Calculations on In$_{3}$PdRh$_{2}$Mg$_{3}$ (P-62m, no. 189) with MS2 yield a volume of 17 A^3/atom. Calculations on TeSe$_{2}$ (Cmmm, no. 65) with MS-PBEl (remark: doubtful: it includes the strain energy of another functional's geometry) yield a ΔE (vs. C2 phase) of 61.74 meV/atom. Calculations on MoSiC$_{2}$ (R3m, no. 160) with PET-MAD-S 1.6 (machine-learned potential) yield a Hill-averaged shear modulus G$_{H}$ of 108.4 GPa, an isotropic Young's modulus in the Voigt–Reuss–Hill (VRH) scheme of 278.2 GPa, an elastic stiffness constant C$_{11}$ of 387.7 GPa, an elastic stiffness constant C$_{12}$ of 127.1 GPa, an elastic stiffness constant C$_{13}$ of 115.0 GPa and an elastic stiffness constant C$_{33}$ of 435.0 GPa. Calculations on SnSiGe$_{4}$N$_{8}$ (Pm, no. 6) with r2SCAN+D3(BJ)-ATM (remark: doubtful) yield a directional harmonic mean hole mass ⟨1/m$_{h}$*⟩⁻¹ of 4.524 m_0. Calculations on AlGa$_{2}$In$_{2}$As$_{5}$ (I-4m2, no. 119) (+0.8% biaxial strain in the (001) plane) with PET-OMat-S (machine-learned potential) yield a strain-induced change in total energy of 0.877 meV/atom and a direction-averaged in-plane stress σ$_{ip}$ (positive for tension) of 0.670 GPa. Calculations on Al$_{3}$In$_{2}$N$_{5}$ (R-3m, no. 166) (-1% uniaxial strain along [11-20]) with r²SCAN (remark: without LO-TO splitting) yield a top zone-centre optical mode of 753 cm⁻¹. With PET-MAD-S 1.6+D3(BJ) (machine-learned potential), we obtain for RbK3I4 (Cmmm) a Hill-averaged shear modulus G$_{H}$ of 7.10 GPa, an isotropic Young's modulus in the Voigt–Reuss–Hill (VRH) scheme of 17.90 GPa, a Hill-averaged Poisson ratio of 0.261, a longitudinal wave speed c$_{L}$ in a polycrystal of 2.572 km/s, a transverse wave speed c$_{T}$ in a polycrystalline solid of 1.462 km/s and an elastic-constant Debye temperature T$_{D}$ of 136.6 K. With HISS, we obtain for Li$_{4}$SrP$_{2}$ (R-3m, no. 166) a theoretical bandgap energy of 2.0 eV.